amorphous SiO2 with 4.1 Si-CH3 per nm², etch step (*O)3Si(CH3) + HCl(g) → (*O)3SiCl + CH4(g) (HCl replacing CH3), at the Si that starts bonded to O at 1.62, O at 1.64, O at 1.67 and C at 1.85 Å, whose 1.85 Å bond breaks, 1.45 nm² cell
functional: transition-state theory on HSE06-D3(BJ)//r2SCAN+rVV10 with a ωB97M-V cluster correction
remark: r2SCAN+rVV10 missed its lab check on barriers; may include the release of crowding strain; one patch of a glass that a learned potential made; one site of one small amorphous model
log10 of the reaction rate per free site in s⁻¹ from the gas phase at 1 Torr and 25 °C: -28.4
log10 of the reaction rate per free site in s⁻¹ from the gas phase at 1 Torr and 250 °C: -15.1
log10 of the reaction rate per free site in s⁻¹ from the gas phase at 1 Torr and 600 °C: -7.9
base-10 logarithm of the first-order rate constant in s⁻¹ for reaction of the adsorbed reactant at 25 °C: -23.6
base-10 logarithm of the first-order rate constant in s⁻¹ for reaction of the adsorbed reactant at 250 °C: -8.5
base-10 logarithm of the first-order rate constant in s⁻¹ for reaction of the adsorbed reactant at 600 °C: -0.5

(2×1) Si(100) with F on every dimer atom, one each, etch step (*Si)2(*SiF)Si• + IF5(g) → (*Si)2(*SiF)SiF + IF4(g) (the dangling bond taking F from IF5), 1.18 nm² surface cell
functional: transition-state theory on r2SCAN+rVV10
remark: this method missed its lab check on barriers; semilocal DFT tends to lower or remove radicals' barriers
log10 of the reaction rate per free site (s⁻¹) from the gas at 1 Torr and 250 °C: 4.0
log10 of the reaction rate per free site (s⁻¹) from the gas at 1 Torr and 600 °C: 3.3
log10 of the first-order rate constant in s⁻¹ for reaction of the adsorbed reactant at 25 °C: 8.4
log10 of the first-order rate constant in s⁻¹ for reaction of the adsorbed reactant at 250 °C: 10.5
log10 of the first-order rate constant in s⁻¹ for reaction of the adsorbed reactant at 600 °C: 11.5

H-covered Si(001)-2×1, reaction Si2H6(g) + H* → SiH3* + SiH4(g) (exchange with a surface group; the molecule's Si atom gives one of its own H atoms to the leaving group, and takes the surface's) at a surface Ge atom next to Si, 2.36 nm² cell
functional: transition-state theory on RPBE//r2SCAN+rVV10
remark: not checked against measurements; a higher saddle may lie on the way
log10 of the reaction rate per free site in s⁻¹ from the gas at 1 Torr and 400 °C: -11.3
log10 of the reaction rate per free site in s⁻¹ from the gas at 1 Torr and 600 °C: -7.9
log10 of the reaction rate per free site in s⁻¹ from the gas at 1 Torr and 800 °C: -5.8
log10 of the reaction rate per free site in s⁻¹ from the gas at 1 Torr and 1000 °C: -4.3